We ran r2SCAN ΔSCF on r2SCAN+rVV10 geometries on a surface Cu atom (bonded to 9 Cu, and to Sb of the adsorbate; level with the adsorbate-free surface's top heavy atom; one of 3 alike) beside reacted SbCl3 (split into Sb (on Cu) and 3 × Cl (on Cu)) on bare Cu(111) slab (coverage 1.14 per nm²) (remark: its lab check passed, but had no case like this; other products may be lower) and found that its BE(Cu 2p3/2) relative to the Fermi edge with single-line experimental calibration is 932.88 eV, its Cu 2p3/2 BE shift from the substrate signal is 0.08 eV, its initial-state Cu 2p3/2 chemical shift referenced to the substrate signal is 0.12 eV and its core-hole screening contribution to the Cu 2p3/2 BE shift relative to the substrate signal is -0.04 eV.